- the reaction B2* → 2 B* on Mo(110): harmonic transition-state theory on RPBE//rev-vdW-DF2 (remark: the saddle has no imaginary mode on a rigid slab) log10 of the forward rate constant in s⁻¹ (200 °C) 8.2, log10 of the forward rate constant in s⁻¹ (300 °C) 9.1, log10 of the forward rate constant in s⁻¹ (400 °C) 9.7, log10 of the backward rate constant in s⁻¹ (300 °C, per site at unit coverages) 10.9
- amorphous InZnO_x (In/Zn = 1/3), Zn atom (bonded to 4 O; 2.38 Å from the defect) at interstitial H (charge -1; as a hydroxyl; nearest metals Zn at 2.4 Å, Zn at 2.5 Å, Zn at 2.6 Å, Zn at 2.6 Å and Zn at 2.7 Å): r²SCAN (remark: such values missed their lab check; a learned potential made the glass; it may ionize in a larger cell; metals trap two of the electrons, and in HSE06 such forms are almost never as stable as charge +1) quadrupole coupling C_Q of ⁶⁷Zn -21.1 MHz, field-gradient asymmetry η 0.72
- O-site vacancy in 1:1 Ga:Zn amorphous oxide (cation atomic ratio), Δμ = 0 relative to ½O2, E_F = CBM, sample 8 with 162 atoms: DD-PBE0 (remark: a learned potential made the glass; not checked against measurements) lowest formation energy plus long-range migration barrier (charge +2) 6.15 eV
- α-Al2O3, C_{O}-H_{i} associate, charge state +3, C1 symmetry: r²SCAN bond length C-H (at the defect) 1.063 Å, net spin moment 0 μB
- a-SiOCN (11 at.% H, Si40O40N18C10H14 supercell), one CO2 molecule: transition-state theory on PBE0-D3(BJ) on r2SCAN+rVV10 geometries (remark: not checked against measurements; the glass is a bond-switching model; for the intact gas, which may also react with the glass; uncertain by an order of magnitude or more; a real film may be far more permeable) log10 of the permeability in mol/(m s Pa) (dilute gas, 200 °C, median over 5 cells) -23.5, log10 of the permeability in mol/(m s Pa) (dilute gas, 400 °C, median over 5 cells) -21.1
- single Al atom adsorbed on monolayer WS2, unreacted adsorbed state: rev-vdW-DF2 (remark: the same calculation in r2SCAN+rVV10 missed its lab check) binding energy against the free atom (positive if bound) 1.18 eV
- 2H-MoS2, Va_{S} defect, 2H polytype, at the measured lattice, charge 0, atom: Mo with 5 S at 2.36 to 2.39 Å, 2.4 Å from the defect: HSE06 ΔSCF on r2SCAN geometries (remark: such values missed their lab check, which had only other elements) core-level Mo 3d binding-energy shift (relative to the perfect crystal) -0.10 eV
- Si0.75Ge0.25(001) channel strained to Si with HfO2/SiO2 as gate dielectric, O atom (bonded to 3 Hf at 1.95 to 2.23 Å; 0.1 Å into the amorphous SiO2 from the SiO2/HfO2 interface nearest the channel's lower face) in a stack: r2SCAN ΔSCF on HSE06 geometries (remark: atoms' shifts narrowly missed their lab check; one small model of the interface; the alloy is an ordered stand-in; a final state kept from drawing electrons into an empty level) core-level O 1s binding-energy shift (relative to the mean line inside the amorphous SiO2 on the channel's upper face) -1.11 eV
- amorphous InGaZnO4 of low density (5.24 g/cm³), O atom (bonded to 2 In and 1 Zn; 2.97 Å from the defect) at an O vacancy (charge +2; the missing O was bonded to 1 In, 2 Ga and 1 Zn; nearest metals Ga at 1.9 Å, Ga at 2.0 Å, Zn at 2.1 Å, In at 2.5 Å and Zn at 3.7 Å): LAK on r2SCAN geometries (remark: such values missed their lab check; a learned potential made the glass; includes a lasting rearrangement of the glass) quadrupole coupling C_Q of ¹⁷O 3.84 MHz
- reaction Mo(cyclo[CCHCHCHCH])* → Mo* + cyclo[CCHCHCHCH]* on Si-terminated tetragonal MoSi2(112): RPBE//rev-vdW-DF2 activation barrier from the adsorbed reactant 2.85 eV
- gas-phase reaction TaF5(OMe2) → TaF5 + Me2O: a collision-limit estimate on ωB97M-V//PBE0-D3(BJ) (remark: not checked against measurements) log10 of an upper bound on the high-pressure rate constant in s⁻¹ (200 °C) 5.7, log10 of an upper bound on the high-pressure rate constant in s⁻¹ (300 °C) 7.8, log10 of an upper bound on the high-pressure rate constant in s⁻¹ (400 °C) 9.2
- HfZrO4 (space group Cmmm), Y_{Hf} defect: DD-RSH-CAM distance from the Y atom to its nearest neighbour, O (charge +1) 2.11 Å, displacement of the Y atom from the lattice site (charge +1) 0.38 Å, distance from the Y atom to its nearest neighbour, O (charge 0) 2.16 Å, displacement of the Y atom from the lattice site (charge 0) 0.15 Å, distance from the Y atom to its nearest neighbour, O (charge -1) 2.21 Å, displacement of the Y atom from the lattice site (charge -1) 0.01 Å